Calculated properties

compound; space group; theory; result
ScLaS3; Pnma, orthorhombic; r2SCAN; formation energy -2.39 eV per atom
BeNi9Ta2; P-3m1, trigonal; PBEsol; net magnetic moment 0.00 μB per atom